Formula & Symmetry & System & Method & Remark & Result \\
\hline
diamond cubic elemental silicon & Fd$\bar{3}$m & complex of the chromium interstitial and substitutional indium, charge +1, spin 2, about Cs symmetry, nucleus: Si with 4 Si at 2.33 to 2.41 Å and 1 Cr at 2.56 Å, 2.56 Å from the atom with the most spin & PBEsol on HSE06 geometries & the isotropic part lacks core polarization & isotropic ²⁹Si hyperfine coupling a 5.50 MHz; axial ²⁹Si hyperfine coupling b (A∥ = a + 2b) 0.94 MHz \\
initially clean rutile SnO$_{2}$(110) with 1.6 adsorbed HBr molecules per nm² & - & lateral cell area of 1.29 nm² & r2SCAN+rVV10 & sensitive to the slab's thickness & highest occupied level of the slab's upper half (relative to vacuum) -7.86 eV; lowest unoccupied level of the slab's upper half (relative to vacuum) -5.72 eV \\
gas-phase formation of InH$_{3}$ and AlH$_{2}$(CH$_{3}$) from InH$_{2}$(CH$_{3}$) and AlH$_{3}$ via ligand exchange & - & - & collision theory for hard spheres 5 Å across & not checked against measurements; no saddle was found, and the real rate may be far lower; a second search found a slower path, over a saddle & log10 of an upper bound on the rate constant in cm³ molecule⁻¹ s⁻¹ (100 °C, high-pressure limit) -9.4; log10 of an upper bound on the rate constant in cm³ molecule⁻¹ s⁻¹ (200 °C, high-pressure limit) -9.3; log10 of an upper bound on the rate constant in cm³ molecule⁻¹ s⁻¹ (300 °C, high-pressure limit) -9.3; log10 of an upper bound on the rate constant in cm³ molecule⁻¹ s⁻¹ (400 °C, high-pressure limit) -9.2 \\
H-covered 4H-SiC(0001) face (H:Si = 1:1 in the top layer) after 6.1 H per nm² are replaced by Br & - & lateral cell area of 0.98 nm² & r2SCAN+rVV10 & on the hexagonally stacked one of this polytype's two terraces & mean Bader charge (added Br bonded to 1 Si) -0.69 e; mean Br-Si bond length (added Br bonded to 1 Si) 2.230 Å \\
near-interfacial V_O (H added) in SiO$_{2}$/Si(001) & - & z = 5.3 Å into amorphous SiO$_{2}$, with z = 0 at interface 1 & r²SCAN & one site in one model; not checked against measurements & passivation reaction energy (negative if exothermic) exchanging atoms with H2 molecules (Fermi level at mid-gap of Si) 1.00 eV \\
pristine monoclinic HfO$_{2}$($\bar{1}$11) & - & surface Hf atom (bonded to 6 O, and to O of the adsorbate; 0.9 Å below the adsorbate-free surface's top heavy atom; one of 3 alike) beside reacted dicobalt hexacarbonyl tert-butylacetylene (rearranged), adsorbate coverage of 0.76 per nm² & r2SCAN+rVV10 & other products may be lower & shortest bond length Hf-O 2.00 Å; longest bond length Hf-O 2.28 Å; bond length Hf-O (to the adsorbate) 2.55 Å \\
acetylacetone (enol) adsorbed on bare tetragonal SrTiO3(001), SrO-ended & - & associative (non-dissociative) adsorption at 0.83 nm⁻² & r2SCAN+rVV10 & the real surface's reconstruction is left out; at best metastable, as a reacted form is lower in r2SCAN+rVV10; a bond of the surface opens & net Bader charge on the adsorbate -0.38 e; vacuum level shift on adsorption 1.00 eV \\
amorphous phase of In-Ga-Zn-O with 1:3:6 cation stoichiometry & - & O atom (bonded to 1 In and 3 Zn; 2.70 Å from the defect) at an O vacancy holding one H (charge -1; as H on metal; the missing O was bonded to 3 In and 1 Zn; nearest metals In at 2.1 Å, Zn at 2.3 Å, In at 2.4 Å, In at 2.4 Å and In at 3.1 Å) & LAK on r2SCAN geometries & such values missed their lab check; a learned potential made the glass; it may ionize in a larger cell; metals trap two of the electrons, and in HSE06 such forms are almost never as stable as charge +1 & quadrupole coupling C_Q of ¹⁷O -2.34 MHz \\
the gas-phase dissociative electron attachment e⁻ + SbMe2(OSiMe3) → SbMe(OSiMe3)⁻ + CH3 & - & - & r2SCAN-D4//ωB97X-D3(BJ) & not checked against measurements & thermochemical threshold energy at 0 K 1.28 eV \\
the gas-phase dissociative ionization e⁻ + Mg(NMe2)(OH) → Mg(OH) + NMe2⁺ (rearranged) + 2 e⁻ & - & - & r2SCAN-D4//ωB97X-D3(BJ) & not checked against measurements & thermochemical threshold energy at 0 K 8.53 eV \\
CH4 adsorbed on Al-terminated γ-TiAl(110) precovered with 4.4 Al(CH3) per nm² & - & simulation cell of 1.37 nm² in the surface plane & RPBE//rev-vdW-DF2 & the same calculation in rev-vdW-DF2 missed its lab check on clean surfaces & adsorption energy (negative if bound) 0.18 eV; change in adsorption energy from the clean surface (positive if weaker) 0.14 eV \\
the reaction MoO2(acac)2* → MoO(acac)2* + O* on Mo(110) precovered with 9.1 NH per nm² & - & 1.75 nm² cell, acac: acetylacetonate & harmonic transition-state theory on rev-vdW-DF2 & this method missed its lab check on clean surfaces' barriers; the layer rearranges into a higher form than its reference, and a lower one may exist; the layer has a lower arrangement that the search missed; the barrier may be too high, as the path starts above the reactants' lowest state; may be too fast, as any rise to the separated fragments isn't counted & log10 of the forward rate constant in s⁻¹ (200 °C) -11.5; log10 of the forward rate constant in s⁻¹ (300 °C) -7.1; log10 of the forward rate constant in s⁻¹ (400 °C) -4.1 \\
2H-molybdenum(IV) selenide & - & manganese dopant on a molybdenum site, each chemical potential set to the energy per atom of the pure element & HSE06 & a hybrid suits this metal reservoir poorly; not checked against measurements & formation energy with Fermi level in mid gap 1.94 eV; most stable charge with Fermi level in mid gap 0.00 e; formation energy with Fermi level at valence band top (charge +1) 1.63 eV; formation energy with Fermi level at valence band top (charge 0) 1.94 eV; formation energy with Fermi level at valence band top (charge -1) 2.72 eV; formation energy with Fermi level at valence band top (charge -3) 5.02 eV \\
β-trisilicon tetranitride & - & complex of a magnesium dopant on a silicon site and a boron dopant on a silicon site, charge 0, spin 1/2, about C1 symmetry, nucleus: Si with 4 N at 1.63 to 2.03 Å, 2.74 Å from the atom with the most spin & PBEsol on HSE06 geometries & the isotropic part lacks core polarization & isotropic ²⁹Si hyperfine coupling a -18.5 MHz; axial ²⁹Si hyperfine coupling b (A∥ = a + 2b) -5.13 MHz \\
reaction Ni(CH2CHCH2)(Cp)* → Ni(Cp)* + CH2CHCH2* on Ni-terminated δ-Ni2Si(100) (axes b < a < c) precovered with 22.9 Ni per nm² & - & simulation cell of 1.05 nm² in the surface plane & r2SCAN+rVV10//rev-vdW-DF2 & the same calculation in rev-vdW-DF2 missed its lab check on clean surfaces' barriers; the barrier may be too high, as the path starts above the reactants' lowest state; may include the slab's own magnetism; the program warned about an electronic state; no saddle was found on the path & energy of the proposed path's top relative to the gas-phase reactant -3.69 eV \\
In$_{2}$O$_{3}$ glass & - & reaction In-O + H2 → In-H + H-O of one molecule with one In-O bond, attack on the In of one InO5 unit, at a 2.05 Å bond selected for a low-lying product, leaving O shared by 3 In at 100° and 141° to that bond & PBE0-D3(BJ) on r2SCAN+rVV10 geometries & a learned potential made the glass; reducing the cations instead may be far more favourable; the attacked bond doesn't fully break & computed gap of the cell at Γ (at the transition state) 2.51 eV; computed gap of the cell at Γ (in the product) 3.04 eV \\
single Ca adatom on suspended monolayer 1H (trigonal prismatic) MoS$_{2}$ with one Mo site occupied by Nb & - & - & rev-vdW-DF2 on r2SCAN+rVV10 geometries & not checked against measurements & barrier to pass through the sheet from where it lands 7.64 eV \\
amorphous In-Ga-Zn oxide (In:Ga:Zn = 1:4:1) & - & O atom (neighbours Ga at 1.86 Å (which has 4 O), Ga at 1.91 Å (5 O), In at 2.17 Å (5 O)), defect-free, quenched sample 3 & HSE06 ΔSCF on r2SCAN geometries & not checked against measurements; a learned potential made the glass & core-level O 1s binding-energy shift (relative to its element's mean in the defect-free film) -0.37 eV \\
reaction Ru(C6H6)(chd)* → Ru(cyclo[CCHCHCHCHCH])(chd)* + H* on Al/Ru-terminated RuAl(110) & - & chd: 1,3-cyclohexadiene & harmonic transition-state theory on RPBE//rev-vdW-DF2 & an adsorbate's ring lies on the surface, and has nearly left its metal & log10 of the backward rate constant in s⁻¹ (300 °C, per site at unit coverages) -3.8 \\
bare (0001)-oriented Ru & - & band of the W-F stretch of F bonded to W (one mode per cell) at the reacting site after the step WF4* → WF3* + F* (earlier: WF6 dissociates at its bond to F, then the fragment gives F to the face), lateral cell size 1.0 nm² & r2SCAN+rVV10 & such values missed their lab check in r2SCAN+rVV10; the product may have lower forms & harmonic wavenumber 642 cm-1 \\
reaction Ta((CH3)3CN)(N(CH3)2)3(NH2)* → Ta((CH3)3CN)(N(CH3)2)3* + NH2* on N-terminated ε-TaN(10-11) & - & - & optB88-vdW//rev-vdW-DF2 & the same calculation in rev-vdW-DF2 missed its lab check & activation barrier from the adsorbed reactant 0.23 eV \\
aqueous reaction between H$_{3}$PO$_{4}$ and Si(OH)$_{2}$F-CH$_{2}$SiH$_{3}$ (a cluster analogue of SiC or SiCO) that breaks the Si–C linkage & - & 3 added explicit waters, c(etchant) = 1 mol/L, along the associative path & LC-ωPBE-D3(BJ)/SMD//B3LYP-D4 & this method missed its lab check & Gibbs energy barrier at 25 °C (largest rise from the reactants or any minimum reached first) 158.3 kJ/mol; log10 of the Eyring rate per bond in s⁻¹ (25 °C, 1 mol/L of etchant) -14.9 \\
amorphous phase of In-Ga-Zn-O with 4:1:1 cation stoichiometry & - & O atom (neighbours Ga at 1.83 Å (which has 2 O), In at 2.07 Å (5 O), In at 2.08 Å (5 O); 2.58 Å from the defect) at an O vacancy holding one H (charge 0; as H on metal; the missing O was bonded to 3 In; nearest metals Ga at 2.0 Å, In at 2.3 Å, In at 2.3 Å, In at 2.6 Å and In at 3.7 Å) & HSE06 on r2SCAN geometries & not checked against measurements; a learned potential made the glass; the structure isn't a minimum in HSE06; it may ionize in a larger cell; this form is never the stable one in HSE06 & isotropic ¹⁷O hyperfine coupling -21.4 MHz; principal ¹⁷O hyperfine value (smallest in size) -9.2 MHz; principal ¹⁷O hyperfine value (middle in size) -9.5 MHz; principal ¹⁷O hyperfine value (largest in size) -45.6 MHz \\
2H-MoS$_{2}$ (P63/mmc) with a substitutional Br_S density of 3.7×10²⁰ cm⁻³ (1% of the S sublattice) & - & bulk, supercell with neutral dopants, fixed undoped r2SCAN+rVV10 lattice, Wyckoff site symmetry m, spin-orbit coupling omitted & TASK on r2SCAN+rVV10 geometries & not checked against measurements; another form is close in energy, and other methods may prefer it & computed mean energy of the second-lowest majority-spin impurity band in the gap (above the valence band edge) 1.16 eV; computed bottom of the second-lowest majority-spin impurity band in the gap (above the valence band edge) 1.11 eV; computed top of the second-lowest majority-spin impurity band in the gap (above the valence band edge) 1.22 eV; filling of the second-lowest majority-spin impurity band in the gap 0.0 %; share on Br of the second-lowest majority-spin impurity band in the gap 5 %; share on Br's neighbors of the second-lowest majority-spin impurity band in the gap 46 % \\